First-principles data

crystal & space group & system & method & remark & result \\
\hline
trigonal B$_{2}$S$_{4}$W & P3m1, trigonal & temperature: 300 & r²SCAN+rVV10 & - & mean lattice thermal conductivity with one isotope of each element at 300 K by the Boltzmann equation in r2SCAN 159.59 W/(m K); share of the heat-carrying phonons' scattering that is by four-phonon collisions at 300 K by the Boltzmann equation in r2SCAN 3.0 %; free path beyond which half of the heat is carried at 300 K by the Boltzmann equation in r2SCAN 260.8 nm \\
ZnBe15O16 & R3m & temperature: 300 & r2SCAN & - & mean lattice thermal conductivity with one isotope of each element at 300 K by the Boltzmann equation in r2SCAN 142.23 W/(m K); share of the heat-carrying phonons' scattering that is by four-phonon collisions at 300 K by the Boltzmann equation in r2SCAN 4.3 %; free path beyond which half of the heat is carried at 300 K by the Boltzmann equation in r2SCAN 63.0 nm \\
SrSe3 & P-4 & temperature: 300 & r²SCAN+rVV10 & - & mean lattice thermal conductivity with one isotope of each element at 300 K by the Boltzmann equation in r2SCAN 0.82 W/(m K); share of the heat-carrying phonons' scattering that is by four-phonon collisions at 300 K by the Boltzmann equation in r2SCAN 7.5 %; free path beyond which half of the heat is carried at 300 K by the Boltzmann equation in r2SCAN 6.8 nm \\
Ga2GeTe2 & R3m & temperature: 300 & r²SCAN+rVV10 & - & mean lattice thermal conductivity with one isotope of each element at 300 K by the Boltzmann equation in r2SCAN 11.94 W/(m K); share of the heat-carrying phonons' scattering that is by four-phonon collisions at 300 K by the Boltzmann equation in r2SCAN 11.0 %; free path beyond which half of the heat is carried at 300 K by the Boltzmann equation in r2SCAN 91.0 nm \\
LuSi3O & P-3m1 & temperature: 300 & r²SCAN+rVV10 & - & mean lattice thermal conductivity with one isotope of each element at 300 K by the Boltzmann equation in r2SCAN 16.77 W/(m K); share of the heat-carrying phonons' scattering that is by four-phonon collisions at 300 K by the Boltzmann equation in r2SCAN 4.5 %; free path beyond which half of the heat is carried at 300 K by the Boltzmann equation in r2SCAN 43.4 nm \\
hexagonal SSeW & P$\bar{6}$m2, hexagonal & temperature: 300 & r²SCAN+rVV10 & - & mean lattice thermal conductivity with one isotope of each element at 300 K by the Boltzmann equation in r2SCAN 95.05 W/(m K); share of the heat-carrying phonons' scattering that is by four-phonon collisions at 300 K by the Boltzmann equation in r2SCAN 4.7 %; free path beyond which half of the heat is carried at 300 K by the Boltzmann equation in r2SCAN 293.3 nm \\
orthorhombic Ge$_{9}$Rh$_{2}$V$_{2}$ & Imm2, orthorhombic & temperature: 300 & r2SCAN & - & mean lattice thermal conductivity with one isotope of each element at 300 K by the Boltzmann equation in r2SCAN 13.29 W/(m K); share of the heat-carrying phonons' scattering that is by four-phonon collisions at 300 K by the Boltzmann equation in r2SCAN 4.8 %; free path beyond which half of the heat is carried at 300 K by the Boltzmann equation in r2SCAN 124.7 nm; rise in the lattice thermal conductivity in r2SCAN at 300 K with one isotope of each element 6.0 % \\
Na7BiMg2HgTeO12 & P2 & temperature: 300 & r2SCAN & - & mean lattice thermal conductivity with one isotope of each element at 300 K by the Boltzmann equation in r2SCAN 2.28 W/(m K); share of the heat-carrying phonons' scattering that is by four-phonon collisions at 300 K by the Boltzmann equation in r2SCAN 8.3 %; free path beyond which half of the heat is carried at 300 K by the Boltzmann equation in r2SCAN 23.0 nm \\
monoclinic AlO$_{4}$Rb$_{5}$ & P2$_{1}$/c, monoclinic & temperature: 300 & r2SCAN & - & mean lattice thermal conductivity with one isotope of each element at 300 K by the Boltzmann equation in r2SCAN 0.64 W/(m K); share of the heat-carrying phonons' scattering that is by four-phonon collisions at 300 K by the Boltzmann equation in r2SCAN 14.3 %; free path beyond which half of the heat is carried at 300 K by the Boltzmann equation in r2SCAN 9.7 nm; lattice thermal conductivity along a at 300 K by the Boltzmann equation in r2SCAN 0.58 W/(m K); lattice thermal conductivity along b at 300 K by the Boltzmann equation in r2SCAN 0.65 W/(m K) \\
WBSe3 & R3m & temperature: 300 & r²SCAN+rVV10 & - & mean lattice thermal conductivity with one isotope of each element at 300 K by the Boltzmann equation in r2SCAN 75.69 W/(m K); share of the heat-carrying phonons' scattering that is by four-phonon collisions at 300 K by the Boltzmann equation in r2SCAN 3.1 %; free path beyond which half of the heat is carried at 300 K by the Boltzmann equation in r2SCAN 161.1 nm \\
Y2CF2 & P63mc & temperature: 300 & r2SCAN & - & mean lattice thermal conductivity with one isotope of each element at 300 K by the Boltzmann equation in r2SCAN 5.65 W/(m K); share of the heat-carrying phonons' scattering that is by four-phonon collisions at 300 K by the Boltzmann equation in r2SCAN 7.4 %; free path beyond which half of the heat is carried at 300 K by the Boltzmann equation in r2SCAN 12.3 nm \\
VAsO3 & R-3 & temperature: 300 & r²SCAN+rVV10 & without scattering by spins & mean lattice thermal conductivity with one isotope of each element at 300 K by the Boltzmann equation in r2SCAN 25.00 W/(m K) \\
trigonal As$_{5}$In$_{7}$S$_{3}$ & P3m1, trigonal & - & r²SCAN+rVV10 & without scattering by electrons; metallic, and in good metals electrons carry most of the heat; the lattice part leaves out scattering by electrons, so may be too high & mean lattice thermal conductivity with one isotope of each element at 300 K by the Boltzmann equation in r2SCAN 1.92 W/(m K); lattice thermal conductivity in its best direction at 300 K by the Boltzmann equation in r2SCAN 2.64 W/(m K) \\
trigonal BMoS$_{3}$ & P$\bar{3}$m1, trigonal & temperature: 300 & r²SCAN+rVV10 & - & mean lattice thermal conductivity with one isotope of each element at 300 K by the Boltzmann equation in r2SCAN 91.18 W/(m K); share of the heat-carrying phonons' scattering that is by four-phonon collisions at 300 K by the Boltzmann equation in r2SCAN 1.9 %; free path beyond which half of the heat is carried at 300 K by the Boltzmann equation in r2SCAN 177.2 nm \\
Ge3Si2As & R-3m & temperature: 300 & r²SCAN+D4 & - & mean lattice thermal conductivity with one isotope of each element at 300 K by the Boltzmann equation in r2SCAN 46.09 W/(m K); share of the heat-carrying phonons' scattering that is by four-phonon collisions at 300 K by the Boltzmann equation in r2SCAN 9.5 %; free path beyond which half of the heat is carried at 300 K by the Boltzmann equation in r2SCAN 232.2 nm \\
orthorhombic BeCl$_{18}$Li$_{16}$ & C222, orthorhombic & temperature: 300 & r2SCAN & - & mean lattice thermal conductivity with one isotope of each element at 300 K by the Boltzmann equation in r2SCAN 5.07 W/(m K); share of the heat-carrying phonons' scattering that is by four-phonon collisions at 300 K by the Boltzmann equation in r2SCAN 21.0 %; free path beyond which half of the heat is carried at 300 K by the Boltzmann equation in r2SCAN 24.1 nm \\
rhombohedral O$_{3}$SbV & R$\bar{3}$, rhombohedral & temperature: 300 & r²SCAN+rVV10 & without scattering by spins & mean lattice thermal conductivity with one isotope of each element at 300 K by the Boltzmann equation in r2SCAN 17.62 W/(m K) \\
tetragonal Lu$_{2}$O$_{7}$Si$_{2}$ & P4$_{1}$2$_{1}$2, tetragonal & temperature: 300 & r2SCAN & - & mean lattice thermal conductivity with one isotope of each element at 300 K by the Boltzmann equation in r2SCAN 6.63 W/(m K); share of the heat-carrying phonons' scattering that is by four-phonon collisions at 300 K by the Boltzmann equation in r2SCAN 3.7 %; free path beyond which half of the heat is carried at 300 K by the Boltzmann equation in r2SCAN 62.1 nm \\
tetragonal Ag$_{2}$Be$_{17}$S$_{18}$ & P$\bar{4}$2$_{1}$m, tetragonal & temperature: 300 & r2SCAN & - & mean lattice thermal conductivity with one isotope of each element at 300 K by the Boltzmann equation in r2SCAN 12.19 W/(m K); share of the heat-carrying phonons' scattering that is by four-phonon collisions at 300 K by the Boltzmann equation in r2SCAN 14.0 %; free path beyond which half of the heat is carried at 300 K by the Boltzmann equation in r2SCAN 19.6 nm \\
monoclinic Cu$_{10}$Mn$_{3}$S$_{8}$ & Cc, monoclinic & temperature: 300 & r2SCAN & without scattering by spins & mean lattice thermal conductivity with one isotope of each element at 300 K by the Boltzmann equation in r2SCAN 1.00 W/(m K) \\
Ni5Al6O14 & Pmma & temperature: 300 & r2SCAN & without scattering by spins & mean lattice thermal conductivity with one isotope of each element at 300 K by the Boltzmann equation in r2SCAN 18.13 W/(m K) \\
monoclinic AlN$_{3}$SiZn & P2$_{1}$, monoclinic & temperature: 300 & r2SCAN & - & mean lattice thermal conductivity with one isotope of each element at 300 K by the Boltzmann equation in r2SCAN 55.04 W/(m K); share of the heat-carrying phonons' scattering that is by four-phonon collisions at 300 K by the Boltzmann equation in r2SCAN 2.9 %; free path beyond which half of the heat is carried at 300 K by the Boltzmann equation in r2SCAN 734.0 nm \\
monoclinic Hf$_{2}$O$_{13}$Ta$_{2}$Zr$_{2}$ & C2/m, monoclinic & temperature: 300 & r2SCAN & - & mean lattice thermal conductivity with one isotope of each element at 300 K by the Boltzmann equation in r2SCAN 8.28 W/(m K); share of the heat-carrying phonons' scattering that is by four-phonon collisions at 300 K by the Boltzmann equation in r2SCAN 8.9 %; free path beyond which half of the heat is carried at 300 K by the Boltzmann equation in r2SCAN 17.9 nm \\
trigonal AlGa$_{2}$N$_{3}$ & P3m1, trigonal & temperature: 300 & r2SCAN & - & mean lattice thermal conductivity with one isotope of each element at 300 K by the Boltzmann equation in r2SCAN 151.63 W/(m K); share of the heat-carrying phonons' scattering that is by four-phonon collisions at 300 K by the Boltzmann equation in r2SCAN 3.9 %; free path beyond which half of the heat is carried at 300 K by the Boltzmann equation in r2SCAN 182.0 nm; rise in the lattice thermal conductivity in r2SCAN at 300 K with one isotope of each element 19.1 % \\